{"compound": "free-standing (111) slab of polar orthorhombic (Pca21) Hf₀.₅Zr₀.₅O₂ with 2 cation layers", "system": "polar axis c, Hf and Zr in alternate planes, with 4 H2O taken up on each face and 1 × (H⁺ taken off on the positive face and H⁺ added on the negative face) per 45 Å² cell", "method": "r2SCAN+rVV10", "remark": "not checked against measurements", "polar displacement at the film centre normalised to bulk, projected on the bulk polarisation direction [%]": 105, "magnitude of the cation off-centring relative to the anions, parallel to the surface, at the centre of the film [Å]": 0.240, "polar displacement of cations relative to anions at the film center, toward the positive surface [Å]": 0.184}